First-principles data

* Ti3Pt3GeSi2 in Imm2: AM05 computed direct band gap 1.022 eV
* iron disilicide in P42/mnm, same cell size and shape as FeGe2: HSE06 hybrid DFT computed direct band gap 1.755 eV [lab value: unstrained FeSi2 (β, Cmce): smallest direct gap = 0.89 eV (85 K, optical measurements)]
* Ag3ZrF7 in Cm: r2SCAN+D3(BJ)+SOC computed direct band gap 2.056 eV
* RbScO2 in P63/mmc, at 4.5 GPa: evGW0@PBEsol computed direct band gap 6.374 eV